Crystal	Symmetry	Method	Theoretical band gap [eV]	experimental value
rhombohedral BaSb₂B₂O₇	R32	HSE06	3.53	-
rhombohedral HgGa₄Sb₄Te	R3m	HSE06	0.45	-
eta-MgZn₂	P6₃/mmc	r2SCAN+rVV10	0.00	band gap 0 eV (metallic, no gap)
monoclinic Cu₂HgSnSeS₃	Cm	r2SCANh	0.54	-
monoclinic Ca₇Zr₄NbO₁₆	Cm	HSE06	1.64	-
orthorhombic ordered In₀.₅Al₀.₅N	Pna2₁	HSE06	2.81	In0.5Al0.5N (alloy, wurtzite, P63mc): optical gap 2.56 eV (film, sputtered on sapphire, degenerate n-type 10^20-10^21 cm-3, Burstein-Moss shifted)
monoclinic K₃SnSe₃	P2₁/c	r2SCAN	2.09	-
monoclinic Tl₂ThTe₃	C2/m	HSE06	1.89	-
Cu2ZnSiSe3S	Cm	HSE06	1.82	-
rhombohedral ordered Ba₀.₉₃₇₅Sr₀.₀₆₂₅Hf₀.₂₅Ti₀.₇₅O₃	R3m	HSE06	4.29	-
monoclinic ordered Mg₀.₈Zn₀.₂O	C2/m	HSE06	5.44	-
monoclinic SnV₄O₁₂	C2/c	HSE06	3.72	-
orthorhombic BaFeF₄	Cmc2₁	r2SCAN+U	3.35	-
tetragonal ordered MgSn₀.₅Si₀.₅As₂	I4̄	HSE06	1.90	-
stannite-type Cu₂ZnSiTe₄	-	HSE06	1.12	band gap 1.47 eV (tetragonal)
tetragonal Ca₃MgTe₄	P4/mmm	r2SCAN+rVV10	1.84	-